Calculated properties

r2SCAN meta-GGA gives La4PN2 (space group Cmcm) (remark: metallic, and in good metals electrons carry most of the heat) a Pugh's ductility index (B/G) of 1.97, a longitudinal wave velocity of 4.52 km s⁻¹, a sound velocity vT (shear mode) of 2.49 km s⁻¹, an average acoustic velocity of 2.77 km s⁻¹, a Debye temperature of 292 K and a lower limit of lattice thermal conductivity of 0.66 W/(m·K).
r2SCAN meta-GGA gives Rh4PdGa5 (space group P4/mmm) a ΔHf of -0.69 eV atom⁻¹.
r2SCAN meta-GGA gives LaMnAgSi2 (space group I-4m2) a L* of 74, a colour parameter a* of 1, a b* coordinate in CIELAB colour space of -2 and a chroma in the CIE L*a*b* colour space of 2.
r2SCAN+rVV10 gives La6IrSe5 (space group C2/m) a mean atoms-in-molecules (AIM) basin volume for La of 23.0 Å³, a mean atoms-in-molecules (AIM) basin volume for Ir of 35.7 Å³ and a mean atoms-in-molecules (AIM) basin volume for Se of 33.1 Å³.
r2SCAN+rVV10 gives C11H11N3O (space group P-1) an EFG Vzz (O) of -14.0 ×10²¹ V/m², an asymmetry parameter η of the O EFG tensor of 0.42, an absolute value of eQV_zz/h at the oxygen nucleus of 8.66 MHz and a maximum oxygen nuclear quadrupole resonance (NQR) frequency of 2.52 MHz.
r2SCAN+rVV10 gives LaTeCl (space group Pnma) a mean atoms-in-molecules (AIM) basin volume for La of 21.5 Å³, a mean atoms-in-molecules (AIM) basin volume for Te of 38.8 Å³ and a mean atoms-in-molecules (AIM) basin volume for Cl of 24.4 Å³.
r2SCAN meta-GGA predicts that Ba2Mn2As2O (space group C2/m) has an EFG Vzz (Ba) of 4.17 ×10²¹ V/m², an asymmetry parameter η of the Ba EFG tensor of 0.18, an absolute value of eQV_zz/h at the barium nucleus of 23.8 MHz, a maximum barium nuclear quadrupole resonance (NQR) frequency of 12.0 MHz, an EFG Vzz (Mn) of -1.70 ×10²¹ V/m² and an asymmetry parameter η of the Mn EFG tensor of 0.82.
r2SCAN meta-GGA predicts that MgHfPt2Al2 (space group P-3m1) has a number of electrons in occupied 5d states per Hf atom of 3.1, an occupied Hf 5d band centre relative to EF of -2.84 eV, a number of electrons in occupied 5d states per Pt atom of 9.0, an occupied Pt 5d band centre relative to EF of -4.05 eV, a number of electrons in occupied 3p states per Al atom of 2.5 and an occupied Al 3p band centre relative to EF of -3.56 eV.